compound  symmetry  functional  cell volume per atom [Å³/atom]
Sr2ZnSi2O7  P-421m  DFT (r2SCAN)  13.8
2H delafossite YCuO2  -  BEEF-vdW  15.9
ZrGaSn  I4/mmm  DFT (r2SCAN)  21.3
LiSr3NbO6  R-3c  DFT (r2SCAN)  14.1
Pa2O5  R-3m  DFT (PBE)  13.8
La3SbSe3  Cc  r²SCAN+rVV10  28.1
Gd3CNBr  P3m1  DFT (r2SCAN)  19.5
NiTh2N3  Immm  DFT (r2SCAN)  14.2
NaBH3  C2/c  DFT (r2SCAN)  9.5
ReCoP  Pnma  DFT (r2SCAN)  11.7
Ti2AgN  P63/mmc  DFT (r2SCAN)  13.5
NaAlGeO4  Pc  DFT (r2SCAN)  14.0